Calculated properties

[DD-PBE0 on HSE06 geometries] InGaZnO4 (P2/m), vacancy of O next to a vacancy of O, Ga and Zn ordered in rows, charge +1, spin 1/2, on the O site with 3 In and 1 Zn at a mean 2.12 Å and the O site with 3 In and 1 Zn at a mean 2.12 Å, about C2h symmetry (remark: this charge is never the stable one): total spin-up minus spin-down population of the Ga atoms = 0.02 electrons, total spin-up minus spin-down population of the In atoms = 0.45 electrons, total spin-up minus spin-down population of the O atoms = 0.38 electrons, total spin-up minus spin-down population of the Zn atoms = 0.15 electrons
[RPBE on r2SCAN+rVV10 geometries] single Pb atom on freestanding 1T-HfSe2 monolayer with two Se vacancies at nearest sites on opposite faces (remark: the same calculation in r2SCAN+rVV10 missed its lab check; may not be converged; the empty opening is metastable): transition-state energy for penetration relative to the free atom = -1.29 eV, transition-state energy for passing through the sheet, relative to an adatom on the pristine sheet = 0.25 eV
[r2SCAN on r2SCAN+rVV10 geometries] bare 4H-SiC(11-20), surface Si atom (bonded to 3 C, and to N of the adsorbate; 0.1 Å below the adsorbate-free surface's top heavy atom) beside intact adsorbed aniline, coverage 0.93 per nm²: Si Bader charge (ground state) = 2.78 e, Bader atomic charge q(Si) in the core-hole final state, hole charge counted = 1.96 e
[RPBE//r2SCAN+rVV10] H-passivated Si(110) slab, one H per top Si atom, with 3.2 HCl per square nanometre adsorbed on it, A = 1.25 nm² per surface cell (remark: a rebuilt layer, which a real surface needn't reach; r2SCAN+rVV10 missed its lab check on level shifts): vacuum level shift relative to the unmodified surface, referenced to the electrostatic potential deep in the slab = 0.55 eV
[binary-encounter-Bethe (BEB) theory on G0W0 levels//ωB97X-D3(BJ)] gaseous Mo(EtCp)2, name: bis(ethylcyclopentadienyl)molybdenum (remark: not checked against measurements): total ionization cross section at an incident electron energy of 8 eV = 1.09 Å², total ionization cross section at an incident electron energy of 10 eV = 3.15 Å², total ionization cross section at an incident electron energy of 12 eV = 5.49 Å², total ionization cross section at an incident electron energy of 15 eV = 10.7 Å², total ionization cross section at an incident electron energy of 20 eV = 20.1 Å², total ionization cross section at an incident electron energy of 30 eV = 33.1 Å²
[r2SCAN on HSE06 geometries] wurtzite AlN, point defect Co_{Al}, charge 0, spin 2, about Cs symmetry, nucleus: Al with 4 N at 1.88 to 1.90 Å, 3.13 Å from the atom with the most spin, mean of 2 alike: aluminum-27 nuclear quadrupole coupling eQV_zz/h = 1.55 MHz, N↑ − N↓ in the atom's Voronoi cell = 0.008 electrons
[PBEsol on HSE06 geometries] beta-Ga2O3 (C2/m), Al on Ga's site next to Ti on Ga's site, charge 0, spin 1/2, on the Ga site with 6 O at a mean 2.00 Å and the Ga site with 6 O at a mean 2.00 Å, about C1 symmetry, nucleus: Ga with 4 O at 1.83 to 1.87 Å, 3.44 Å from the atom with the most spin (remark: rough, as it's sensitive to the k-mesh; the isotropic part lacks core polarization): Fermi contact term for ⁶⁹Ga = 2.51 MHz, dipolar hyperfine coupling T(⁶⁹Ga) (A∥ = A_iso + 2T) = 0.42 MHz
[r2SCAN-D4/SMD//B3LYP-D4] acid attack by aqueous H3O⁺ on Ge(OH)3-OH that hydrolyzes its Ge-O bond, microsolvated by 3 extra waters, 1 mol/L etchant, associative route (remark: this method missed its lab check; probably too high, as the hydronium must stay beside the bond): Δ‡G at 25 °C (greatest increase from the reactants or any preceding local minimum) = 37.0 kJ/mol, log₁₀(k_TST/s⁻¹) per bond (25 °C, [etchant] = 1 M) = 6.3
[optB88-vdW//rev-vdW-DF2] dissociation of adsorbed TiF4 into adsorbed TiF3 and F on Si/Ti-terminated C54 TiSi2(131) (a < b < c setting) (remark: this method puts whole depositions too far uphill): reaction energy E_rxn, non-interacting separate adsorbates = -0.87 eV
[r2SCAN+rVV10] hydroxylated α-cristobalite SiO2(101) (single silanols, 4.9 OH/nm²), band of the Si-O stretch of OH bonded to Si (mixed with the motion of the slab's own bonds; bend of OH bonded to Hf and Si; 5 modes per cell) at the reacting site after the step O-H* + Hf(OMe)4 → O-Hf(OMe)3* + MeOH, A_cell = 1.6 nm² (remark: the product may have lower forms): avg. bond length (stretching bonds) = 1.617 Å, Cartesian interatomic force constant along the bond = 28.2 eV/Å², band composition (share of the assigned motion) = 57 %
[DFT (r2SCAN)] amorphous oxide of In and Zn in the atomic ratio 2:1, O atom (bonded to 2 In and 1 Zn; 2.85 Å from the defect) at interstitial H (charge -1; as H on metal; nearest metals Zn at 1.7 Å, In at 1.9 Å, Zn at 2.8 Å, Zn at 3.0 Å and Zn at 3.4 Å) (remark: not checked against measurements; a learned potential made the glass; usually not the lowest form at this charge; includes a lasting rearrangement of the glass; without the cell's charged background, about 0.2 eV higher per unit of positive charge; with the core hole its sign may differ): initial-state ΔBE(O 1s) vs. the O mean in the defect-free film = -0.61 eV, O 1s binding energy shift in the initial-state approximation, relative to the same atom without the defect = -0.21 eV
[HSE06 on r2SCAN geometries] β-Ga2O3 (space group C2/m) doped with 3.2×10²¹ cm⁻³ Mn (8.33% substitution on the Ga sublattice), periodic neutral impurity centers of C_1h symmetry, 6 O in the first coordination shell, pristine r2SCAN lattice vectors, non-SOC calculation (remark: not checked against measurements; another form is close in energy, and other methods may prefer it): mean energy of the lowest Mn d minority-channel level in the conduction band above the VB edge = 6.05 eV, bottom edge of the lowest Mn d level (minority spin) in the CB relative to the VBM = 5.74 eV, minority-spin lowest Mn d band top in the conduction band, referenced to the valence band maximum = 6.64 eV, fractional occupation of the lowest minority-spin Mn d level in the CB = 0.0 %, percentage of the lowest minority-spin Mn d level in the conduction band residing on Mn = 82 %